First-principles data

Within r2SCAN+rVV10, PbInBr2F (Pmmn) is found to have a shortest Pb–F bond length of 2.26 Å, a shortest In–F bond length of 2.50 Å and a shortest Pb–Br bond length of 3.05 Å. Within r2SCAN+rVV10, the iridium fluoride IrF3 (No. 12) is found to have a shortest Ir–F bond length of 2.02 Å. Cu5Au5In2 (C2/m) was studied in r2SCAN, where its minimum Cu–Cu interatomic distance equals 2.53 Å, its shortest Cu–Au bond length equals 2.66 Å and its shortest Au–In bond length equals 2.76 Å. Cs2LiTlBi2 intermetallic (No. 72) was studied in r2SCAN+rVV10, where its shortest Tl–Bi bond length equals 3.06 Å, its shortest Li–Bi bond length equals 3.07 Å and its shortest Cs–Bi bond length equals 3.85 Å. the gold niobium telluride AuNb2Te4 (No. 156) was studied in r2SCAN+rVV10, where its shortest Au–Te bond length equals 2.59 Å and its shortest Nb–Te bond length equals 2.78 Å. Mg8IrAg2 (Immm) was studied in r2SCAN, where its shortest Mg–Ir bond length equals 2.77 Å, its minimum Mg–Mg interatomic distance equals 2.81 Å and its shortest Mg–Ag bond length equals 2.82 Å. Ba9Ge3N2 (No. 164) was studied in r2SCAN, where its shortest Ba–N bond length equals 2.51 Å and its shortest Ba–Ge bond length equals 3.82 Å. LaYBi2 intermetallic (No. 166) was studied in r2SCAN+rVV10, where its shortest Y–Bi bond length equals 3.18 Å and its shortest La–Bi bond length equals 3.29 Å. K3GaSb2 (Ibam) was studied in r2SCAN+rVV10, where its shortest Ga–Sb bond length equals 2.75 Å and its shortest K–Sb bond length equals 3.42 Å. Within r2SCAN, ZnGeTeO6 (No. 163) is found to have a shortest Ge–O bond length of 1.90 Å, a shortest Te–O bond length of 1.93 Å and a shortest Zn–O bond length of 2.16 Å. ThCd2Pb intermetallic (No. 123) was studied in r2SCAN, where its minimum Cd–Cd interatomic distance equals 3.27 Å and its shortest Th–Pb bond length equals 3.27 Å. C5H11GdO8 (P21/m) was studied in r2SCAN+rVV10, where its shortest H–O bond length equals 0.99 Å, its shortest H–C bond length equals 1.09 Å, its shortest C–O bond length equals 1.26 Å and its shortest Gd–O bond length equals 2.34 Å. Within r2SCAN+rVV10, Ba2CuO2I (No. 11) is found to have a shortest Cu–O bond length of 1.77 Å, a shortest Ba–O bond length of 2.51 Å and a shortest Ba–I bond length of 3.64 Å. Within r2SCAN, CaRu2O6 (P-31m) is found to have a shortest Ru–O bond length of 1.94 Å and a shortest Ca–O bond length of 2.38 Å. Within r2SCAN+rVV10, Rb2SbBr5 (I4mm) is found to have a shortest Sb–Br bond length of 2.51 Å and a shortest Rb–Br bond length of 3.62 Å. Within r2SCAN, W2Fe3Ir4 intermetallic (No. 12) is found to have a minimum Ir–Ir interatomic distance of 2.65 Å, a shortest Fe–Ir bond length of 2.67 Å and a shortest W–Ir bond length of 2.67 Å.